{"compound": "Sr2Pt2Sb", "space_group": "C2/c", "method": "r2SCAN+rVV10", "formation energy [eV per atom]": -0.99}
{"compound": "FeGa₂MnPt₄", "space_group": "P4/mmm, tetragonal", "method": "r²SCAN", "crystallographic density Dx [g cm⁻³]": 14.8}